Calculated properties

| Crystal | Case | Functional | a_iso(¹⁷O) [MHz] | Anisotropic ¹⁷O hyperfine coupling constant b (A∥ = a + 2b) [MHz] | e²qQ/h for ¹⁷O [MHz] | Spin-up minus spin-down electron count in the atom's Voronoi cell [electrons] |
|---|---|---|---|---|---|---|
| alpha-alumina | complex formed by a Ga-for-Al substitution and a Ga-for-Al substitution (Ga(Al)–Ga(Al)), charge +1, spin 1/2, about C1 symmetry, nucleus: O with 3 Al at 1.85 to 2.01 Å and 1 Ga at 1.89 Å, 2.89 Å from the atom with the most spin | DD-PBE0 on HSE06 geometries | -0.95 | -4.02 | -3.05 | 0.020 |